First-principles data

With r2SCAN ΔSCF on r2SCAN+rVV10 geometries, we obtain for a C atom (in C2H5Zn; bonded to 3 H and C) of the adsorbed product of the step ZnEt2 → ZnEt* + Et* on bare Ru(0001) (coverage 0.99 per nm²) (remark: not checked against measurements; the product may have lower forms) an initial-state part of the C 1s shift (relative to C bonded to 3 H and C in gaseous ZnEt2, after adding the adsorbate-free surface's work function) of 0.53 eV.
Calculations on HI on δ-Ni₂Si(100), Ni-terminated, in the b < a < c axis setting with detailed balance with unit sticking on r2SCAN+rVV10//rev-vdW-DF2 (remark: the same calculation in rev-vdW-DF2 missed its lab check on binding energies) yield a log₁₀ of the desorption rate coefficient in s⁻¹ at 200 °C of 5.9, a log₁₀ of the desorption rate coefficient in s⁻¹ at 300 °C of 7.3 and a log₁₀ of the desorption rate coefficient in s⁻¹ at 400 °C of 8.3.
With DFT (r2SCAN), we obtain for an O atom (bonded to 3 Ga; 3.56 Å from the defect) at an O vacancy holding one H (charge +1; as H on metal; the missing O was bonded to 2 Ga and 1 Zn; nearest metals Ga at 2.0 Å, Ga at 2.0 Å, Zn at 2.9 Å, Ga at 3.2 Å and Ga at 3.3 Å) in amorphous In-Ga-Zn oxide (In:Ga:Zn = 1:3:2) (remark: not checked against measurements; a learned potential made the glass; without the cell's charged background, about 0.2 eV higher per unit of positive charge; with the core hole its sign may differ) an initial-state oxygen 1s core-electron binding energy minus its mean value in the film without defects of 0.44 eV and an O 1s binding energy shift without final-state effects, relative to the same atom in the absence of the defect of -0.02 eV.
With r2SCAN+rVV10, we obtain for OH-passivated 4H-SiC(0001) (one ligand per surface Si) with 6.1 Si–OH sites per nm² converted to Si–F (cell area 0.98 nm²) (remark: from a provisional projection; on the hexagonally stacked one of this polytype's two terraces; the starting surface has a lower form) an ICOHP_avg,before of retained Si–C back bonds for surface Si that ends up bonded to 1 added F of -7.24 eV and a mean ICOHP per intact Si–C back bond in the modified surface, surface Si carrying 1 added F of -7.34 eV.
With r2SCAN+rVV10, we obtain for the reaction Si-H* + BCl3 → Si-Cl* + BHCl2 on H-covered Si₀.₅Ge₀.₅(100)-(2×1) in which both atoms of every dimer carry one H each (supercell area of 1.22 nm²) (remark: not checked against measurements; one random arrangement of the alloy) an energy of the adsorbed products relative to the separated reactants of -0.39 eV, a ΔE_rxn (separated reactants → separated products) of -0.23 eV and a desorption energy of the gaseous by-product of 0.16 eV.
Calculations on BaAg2Ge2 in I4/mmm (r2SCAN structure) with PBEsol + Boltzmann transport with a constant relaxation time (remark: the same calculation in r2SCAN missed its lab check on Hall coefficients for a constant mean free path) yield an ordinary Hall coefficient R0 at 295 K in a weak field parallel to a (negative for electron-like carriers) of 0.885 ×10⁻¹⁰ m³/C, a RH (ordinary, B → 0, B ∥ c, T = 295 K, negative if electron-like) of -0.388 ×10⁻¹⁰ m³/C and a 295 K ordinary Hall coeff. (low field, avg. over directions, − for electrons, + for holes) of 0.460 ×10⁻¹⁰ m³/C.
With ωB97M-V//ωB97X-D3(BJ), we obtain for gaseous BaH2 (name: barium dihydride) (remark: not checked against measurements) an ionisation energy (vertical) of 7.51 eV, an adiabatic ionization potential with rearrangement of the cation of 5.34 eV, a VEA of 0.42 eV, an adiabatic electron affinity EA_ad of 0.50 eV and an anion VDE of 0.52 eV.
Calculations on the surface dissociation step CH₂NH₂* + * → CHNH₂* + H* on Ni/Si-terminated NiSi(111) with rev-vdW-DF2 (remark: not checked against measurements) yield a ΔEr (each adsorbed species calculated separately) of -0.14 eV.
With DD-r2SCAN, we obtain for Sn replacing Si (SnSi) in β-N₄Si₃ in P6₃/m (spin-polarized, total moment 1 μB at charge state -1 and 0 μB at charge state -2) (remark: one charge is never the lowest (negative U); it has rearranged away from the named sites; one vibration describes it poorly; such values missed their lab check) a HR factor, q = -1, starting at the q = -2 geometry of 50, a ħω_eff, charge state q = -1, along the -1/-2 configuration coordinate of 23 meV, a HR factor, q = -2, starting at the q = -1 geometry of 150, a ħω_eff, charge state q = -2, along the -1/-2 configuration coordinate of 17 meV and an emission linewidth at 0 K for hole capture by the -2 charge state of 0.42 eV.
With PBEsol + Boltzmann transport with a constant mean free path, we obtain for Al₂CuIr in Cmme (r2SCAN-optimized geometry with lattice parameters a < c < b) (remark: the same calculation in r2SCAN missed its lab check; a component's sign depends on the scattering that is assumed; so anisotropic that a polycrystal's value can lie far from the mean) an ordinary Hall coefficient R0 at 295 K in a weak field parallel to a (negative for electron-like carriers) of 13.1 ×10⁻¹⁰ m³/C, an ordinary low-field Hall coefficient RH for B ∥ b at 295 K (negative for electrons) of 22.4 ×10⁻¹⁰ m³/C, a RH (ordinary, B → 0, B ∥ c, T = 295 K, negative if electron-like) of -18.4 ×10⁻¹⁰ m³/C and a 295 K ordinary Hall coeff. (low field, avg. over directions, − for electrons, + for holes) of 5.69 ×10⁻¹⁰ m³/C.
With r2SCAN-D4//ωB97X-D3(BJ), we obtain for the gas-phase DI process e⁻ + As(SiH₃)₂ → As(SiH₃)⁺ + SiH₃ + 2e⁻ accompanied by isomerization of the fragment ion (remark: not checked against measurements) a minimum energy thermochemically required for the reaction at 0 K of 10.90 eV.
Calculations on an In atom (bonded to 6 O; to 5 O without the defect; 2.88 Å from the defect) at interstitial H (charge -1; as a hydroxyl; nearest metals Ga at 2.4 Å, Zn at 2.6 Å, Ga at 2.6 Å, In at 2.7 Å and In at 2.9 Å) in a-InGaZnO₄ model prepared by cooling at 3 K/ps with DFT (r2SCAN) (remark: such values missed their lab check, which had only other elements; a learned potential made the glass; metals trap two of the electrons, and in HSE06 such forms are almost never as stable as charge +1; includes a lasting rearrangement of the glass; the sign means little, as η is near 1) yield a ¹¹⁵In nuclear quadrupole coupling constant (C_Q) of 81 MHz and a quadrupolar asymmetry parameter ηQ of 0.94.